KNaO (R3m) by MACE-MPA-0 (machine-learned potential) -> elastic stiffness c44 16.00 GPa, Poisson's ratio (Voigt–Reuss–Hill average) 0.269, longitudinal wave speed c_L in a polycrystal 4.815 km s⁻¹, v_t (polycrystal) 2.706 km s⁻¹, θ_D from elastic constants 331.8 K
NiPdCaP2 (I-4m2) by PET-OMat-S (machine-learned potential) -> elastic stiffness c44 60.54 GPa, Poisson's ratio (Voigt–Reuss–Hill average) 0.309, longitudinal wave speed c_L in a polycrystal 5.619 km s⁻¹, v_t (polycrystal) 2.953 km s⁻¹, θ_D from elastic constants 392.3 K
MgZrPtAg (F-43m) by HSE06 -> elastic stiffness c44 49.87 GPa, Poisson's ratio (Voigt–Reuss–Hill average) 0.366, longitudinal wave speed c_L in a polycrystal 4.298 km s⁻¹, v_t (polycrystal) 1.978 km s⁻¹, θ_D from elastic constants 253.3 K
TiAg2CaS4 (I-4) by MACE-MPA-0 (machine-learned potential) -> elastic stiffness c44 10.97 GPa, Poisson's ratio (Voigt–Reuss–Hill average) 0.402, longitudinal wave speed c_L in a polycrystal 4.033 km s⁻¹, v_t (polycrystal) 1.635 km s⁻¹, θ_D from elastic constants 187.4 K
Cu5AgTa2 (P4/mmm) by SevenNet-0 (machine-learned potential) -> elastic stiffness c44 76.06 GPa, Poisson's ratio (Voigt–Reuss–Hill average) 0.382, longitudinal wave speed c_L in a polycrystal 4.699 km s⁻¹, v_t (polycrystal) 2.052 km s⁻¹, θ_D from elastic constants 286.6 K
ordered Hg0.25Cd0.75Te (I-42m) by PET-OMAD-S (machine-learned potential) -> elastic stiffness c44 18.26 GPa, Poisson's ratio (Voigt–Reuss–Hill average) 0.359, longitudinal wave speed c_L in a polycrystal 2.991 km s⁻¹, v_t (polycrystal) 1.401 km s⁻¹, θ_D from elastic constants 144.5 K
chalcopyrite zinc silicon nitride by SevenNet-l3i5 (machine-learned potential) -> elastic stiffness c44 159.8 GPa, Poisson's ratio (Voigt–Reuss–Hill average) 0.281, longitudinal wave speed c_L in a polycrystal 8.591 km s⁻¹, v_t (polycrystal) 4.742 km s⁻¹, θ_D from elastic constants 718.2 K
HgZnMg2S4 (P-42m) by PET-OMat-S (machine-learned potential) -> elastic stiffness c44 29.05 GPa, Poisson's ratio (Voigt–Reuss–Hill average) 0.334, longitudinal wave speed c_L in a polycrystal 4.622 km s⁻¹, v_t (polycrystal) 2.305 km s⁻¹, θ_D from elastic constants 269.9 K
In4AgNi (P4/mmm) by SevenNet-l3i5 (machine-learned potential) -> elastic stiffness c44 13.47 GPa, Poisson's ratio (Voigt–Reuss–Hill average) 0.382, longitudinal wave speed c_L in a polycrystal 3.146 km s⁻¹, v_t (polycrystal) 1.375 km s⁻¹, θ_D from elastic constants 162.7 K
Al3Au2 (P-3m1) by PET-MAD-S 1.6 (machine-learned potential) -> elastic stiffness c44 26.04 GPa, Poisson's ratio (Voigt–Reuss–Hill average) 0.363, longitudinal wave speed c_L in a polycrystal 3.891 km s⁻¹, v_t (polycrystal) 1.805 km s⁻¹, θ_D from elastic constants 232.5 K
AgAuYCa (F-43m) by HSE06 -> elastic stiffness c44 28.36 GPa, Poisson's ratio (Voigt–Reuss–Hill average) 0.315, longitudinal wave speed c_L in a polycrystal 3.564 km s⁻¹, v_t (polycrystal) 1.854 km s⁻¹, θ_D from elastic constants 214.4 K
In3BAsSb3 (R3m) by MACE-MPA-0 (machine-learned potential) -> elastic stiffness c44 15.55 GPa, Poisson's ratio (Voigt–Reuss–Hill average) 0.343, hardness (Vickers, empirical estimate) 2.582 GPa, longitudinal wave speed c_L in a polycrystal 3.613 km s⁻¹, v_t (polycrystal) 1.765 km s⁻¹, θ_D from elastic constants 189.8 K
Mo4CuAl3 (P3m1) by EAM (force field) -> elastic stiffness c44 18.80 GPa, Poisson's ratio (Voigt–Reuss–Hill average) 0.370, longitudinal wave speed c_L in a polycrystal 4.433 km s⁻¹, v_t (polycrystal) 2.015 km s⁻¹, θ_D from elastic constants 264.8 K
Ta3Cr5 (P4/mmm) by PET-OMat-S (machine-learned potential) -> elastic stiffness c44 64.27 GPa, Poisson's ratio (Voigt–Reuss–Hill average) 0.343, longitudinal wave speed c_L in a polycrystal 5.185 km s⁻¹, v_t (polycrystal) 2.534 km s⁻¹, θ_D from elastic constants 351.1 K
Na2ZnGeCl6 (R3) by PET-OMAD-S (machine-learned potential) -> elastic stiffness c44 5.93 GPa, Poisson's ratio (Voigt–Reuss–Hill average) 0.313, longitudinal wave speed c_L in a polycrystal 2.967 km s⁻¹, v_t (polycrystal) 1.548 km s⁻¹, θ_D from elastic constants 174.7 K
Ag5CaSi (P4/mmm) by SevenNet-l3i5 (machine-learned potential) -> elastic stiffness c44 1.92 GPa, Poisson's ratio (Voigt–Reuss–Hill average) 0.442
RhCu7 (P4/mmm) by GFN1-xTB (tight binding) -> elastic stiffness c44 35.58 GPa, Poisson's ratio (Voigt–Reuss–Hill average) 0.367, longitudinal wave speed c_L in a polycrystal 3.784 km s⁻¹, v_t (polycrystal) 1.736 km s⁻¹, θ_D from elastic constants 242.8 K
SrB2C2 (I4/mcm) by PBEsol -> elastic stiffness c44 61.50 GPa, highest Gamma-point phonon wavenumber of the calculated cell 1264 cm⁻¹, Poisson's ratio (Voigt–Reuss–Hill average) 0.210, longitudinal wave speed c_L in a polycrystal 8.310 km s⁻¹, v_t (polycrystal) 5.036 km s⁻¹, θ_D from elastic constants 732.1 K
CoRuLaAs2 (I-4m2) by MACE-MPA-0 (machine-learned potential) -> elastic stiffness c44 31.28 GPa, Poisson's ratio (Voigt–Reuss–Hill average) 0.332, longitudinal wave speed c_L in a polycrystal 4.141 km s⁻¹, v_t (polycrystal) 2.076 km s⁻¹, θ_D from elastic constants 261.6 K
Zr3Zn (P-6m2) by PET-OMat-S (machine-learned potential) -> elastic stiffness c44 22.93 GPa, Poisson's ratio (Voigt–Reuss–Hill average) 0.377, longitudinal wave speed c_L in a polycrystal 4.080 km s⁻¹, v_t (polycrystal) 1.813 km s⁻¹, θ_D from elastic constants 218.0 K
NbAg4 (I4/m) by PET-OMat-S (machine-learned potential) -> elastic stiffness c44 44.15 GPa, highest Gamma-point phonon wavenumber of the calculated cell 172.0 cm⁻¹, Poisson's ratio (Voigt–Reuss–Hill average) 0.386, longitudinal wave speed c_L in a polycrystal 3.889 km s⁻¹, v_t (polycrystal) 1.675 km s⁻¹, θ_D from elastic constants 215.8 K
Hf2CSe (R-3m) by PET-MAD-S 1.6 (machine-learned potential) -> elastic stiffness c44 114.1 GPa, Poisson's ratio (Voigt–Reuss–Hill average) 0.196, longitudinal wave speed c_L in a polycrystal 5.100 km s⁻¹, v_t (polycrystal) 3.135 km s⁻¹, θ_D from elastic constants 409.0 K
Mo3Ta2Ti (P4/mmm) by PET-OMAD-S (machine-learned potential) -> elastic stiffness c44 24.19 GPa, Poisson's ratio (Voigt–Reuss–Hill average) 0.411, longitudinal wave speed c_L in a polycrystal 4.482 km s⁻¹, v_t (polycrystal) 1.744 km s⁻¹, θ_D from elastic constants 233.7 K
RhCuNa2Cl6 (R3) by PET-OMat-S+D3(BJ) (machine-learned potential) (remark: doubtful: it relaxed to a cell whose proportions differ from the given one's by over 8%) -> elastic stiffness c44 8.22 GPa, Poisson's ratio (Voigt–Reuss–Hill average) 0.335, longitudinal wave speed c_L in a polycrystal 3.420 km s⁻¹, v_t (polycrystal) 1.702 km s⁻¹, θ_D from elastic constants 203.9 K